First-principles data

formula  symmetry  method  volume [Å³/atom]
tetragonal Nb4Ru2NiAl9  No. 99  r²SCAN  15